Computed values

[r2SCAN+rVV10] NaPb₂CeS₄ [P2/m, #10]: calculated band gap with spin-orbit coupling = 0.68 eV
[r2SCAN+rVV10] Ba4RhPt [C2/c]: energy above hull = 30 meV/atom, cohesive energy = 3.87 eV/atom, states at Fermi level = 0.48 per eV per atom, unenhanced Sommerfeld coefficient = 6.78 mJ/(mol K²), density = 5.63 g/cm³
[r²SCAN] Fr2YbAgF6 [Fm-3m]: density = 7.09 g/cm³
[r2SCAN+SOC] MnRu₅Ga₄ [P4/mmm, #123]: magnetic anisotropy constant = 0.60 MJ/m³, magnetic anisotropy energy = 0.51 meV per magnetic atom